Formula  Space group  System  Functional  Result
WMoP2Cl2  P-6m2, hexagonal  under 6 GPa pressure  r2SCAN  electronic density of states near the Fermi level (within about 0.2 eV) 0.627 states/eV per atom
Sr2NF  R-3m, rhombohedral  -  PBE+D4  atomic volume 19.1 Å³/atom